Calculations on C$_{2}$H$_{10}$K$_{4}$N$_{2}$OPbSe$_{4}$ (#2) with r2SCAN+rVV10 yield a NN K–N separation of 2.79 Å and a NN K–Se separation of 3.26 Å. With DFT-r2SCAN, we obtain for CaCoAgGe (#129) a bulk modulus (K) of 55.8 GPa.